First-principles data

## unsupported 8-cation-layer (101) slab cleaved from ferroelectric o-ZrO₂ (Pca21), polar axis c, with 3 HCl taken up on each face per 37 Å² cell
LDA on r2SCAN+rVV10 geometries results
remark: not checked against measurements; includes the effect of the field from its faces' net charge; it may have no barrier to the lower form; only metastable
excess energy per surface area (mean of both faces, relative to the crystal and free HCl at 0 K): -0.253 J/m²
energy relative to the bulk monoclinic (P21/c) phase and free HCl at 0 K: -33.1 meV per cation
energy change from the bare film (per HCl taken up, negative if favorable): -1.756 eV

## a free-standing (101) film of 8 cation layers cut from polar orthorhombic (Pca21) HfO2, polar axis c, in-plane lattice relaxed, with areas as cut, bare, faces named by its polarization as cut
HSE06 on r2SCAN+rVV10 geometries results
remark: not checked against measurements; the film left that phase as it relaxed, and what it became depends on the search
excess energy per surface area (mean of both faces, relative to the crystal): 1.078 J/m²
energy relative to the bulk monoclinic (P21/c) phase: 378.5 meV per cation
vacuum level at the polarization's positive face minus that at its negative face: -0.01 eV

## unsupported 3-cation-layer (101) slab cleaved from ferroelectric o-Hf₀.₅Zr₀.₅O₂ (Pca21), polar axis c, Hf and Zr in alternate planes, bare, faces named by its polarization as cut
r2SCAN+rVV10 results
remark: not checked against measurements; the film left that phase as it relaxed, and what it became depends on the search
excess energy per surface area (mean of both faces, relative to the crystal): 1.891 J/m²
energy relative to the bulk monoclinic (P21/c) phase: 1486.5 meV per cation
vacuum level at the polarization's positive face minus that at its negative face: 0.07 eV